Calculated properties

| Crystal | Space group | System | Method | Remark | Electron band mass [m0] |
|---|---|---|---|---|---|
| B5N2PAs2 | Cm | - | PBEsol | - | 0.49 |
| PbP2Te4 | R-3m | - | r2SCAN+rVV10 | doubtful | 0.11 |
| Bi2Ba3Se6 | R-3m | - | r2SCAN+rVV10 | - | 0.35 |
| ordered Cd0.5Mg0.5Se0.5Te0.5 | I2_12_12_1 | - | r2SCAN | - | 0.17 |
| TaGaO4 | Cmmm | - | WC | - | 0.60 |
| InAgSe2O8 | C2/m | - | HSE06 | - | 0.41 |
| Ga2AgNaO4 | R-3m | SL with (m, n) = (1, 1) | AM05 | - | 0.28 |
| Cu2TlKBr4 | I222 | - | LDA | - | 2.70 |
| Ca2SiTe4 | I-42m | - | r2SCAN | - | 0.64 |
| Fe2AsPTe2 | P-1 | - | r2SCAN | doubtful | 1.12 |
| Zn5MgO6 | P31m | - | PBEsol | - | 0.19 |
| B5P2As2Sb | R3m | - | HISS | - | 0.29 |